orthorhombic PrCuGa2 (131) surface in No. 65
functional: the study of adsorption in BEEF-vdW (on RPBE's structures)
BEEF-vdW ensemble spread of the H* binding energy: 0.06 eV
BEEF-vdW ensemble spread of the S* binding energy: 0.17 eV
BEEF-vdW ensemble standard deviation of E_ads(H) − E_ads(S): 0.14 eV